Computed values

[PET-OMat-S (machine-learned potential)] Al1 Ga1 In1 Sb3 (Imm2), [010]–[100] shear strain: +4.5%: strain energy = 3.312 meV/atom, shear stress = 0.719 GPa
[PBEsol+U] MgS (magnesium sulfide) (F-43m): calculated lowest direct bandgap = 3.329 eV
[DFT-PBE] Co1 Mo1 Zn2 (P4/mmm), [001]–[110] shear strain: +6.75%: density of states N(E) averaged over approximately EF ± 0.2 eV = 1.098 states/eV per atom, ⟨vF⟩ = 2.577 10⁵ m/s, spin polarization ratio near the Fermi energy = -56.59 %, maximum atom-resolved spin moment = 1.581 μ_B, strain energy = 18.25 meV/atom, shear stress = 6.386 GPa
[DFT-PBE] Ge3 Ir4 Ni4 Si5 (Pm), [100]–[001] shear strain: +1.8%: density of states N(E) averaged over approximately EF ± 0.4 eV = 0.338 states/eV per atom
[PET-MAD-S 1.6 (machine-learned potential)] Hf1 O8 Si2 Zr1 (I-4m2), -1.2% axial strain in the [100] direction: strain energy = 1.870 meV/atom, stress along the uniaxial loading direction (positive for tension) = -4.681 GPa
[DFT-PBEsol] B1 yttrium monosulfide, at 2 GPa: density of states N(E) averaged over approximately EF ± 0.2 eV = 0.427 states/eV per atom, ⟨vF⟩ = 9.196 10⁵ m/s, unscreened plasma energy averaged over polarisation directions = 7.063 eV, mean ρ0 × λ over crystal directions = 9.646 10⁻¹⁶ Ω m²
[DFT-r2SCAN] Fe1 Ir1 Mg3 O6 (R-3c): maximum atom-resolved spin moment = 4.020 μ_B
[DFT (LDA)] C2 Si2 Sn1 Zr1 (P3m1) (remark: doubtful: it includes the strain energy of another functional's geometry): formation enthalpy = 0.31 eV atom⁻¹
[rSCAN] K2CO3 (potassium carbonate) (P2_1/c) (remark: doubtful: it includes the strain energy of another functional's geometry): total-energy difference E − E_P63/mmc = -14.76 meV/atom
[DFT-PBEsol] PdNiIn3 (P3m1), -0.75% uniaxial strain along [11-20]: mean strain normal to the load axis = 0.243 %
[PW91] Nb1 O6 Sr2 Ti1 (I4/m), -2% axial strain in the [100] direction: density of states N(E) averaged over approximately EF ± 0.2 eV = 0.215 states/eV per atom
[DFT-PBEsol] Au1 Ga1 S2 (P-3m1): atomic volume = 17.5 Å³ per atom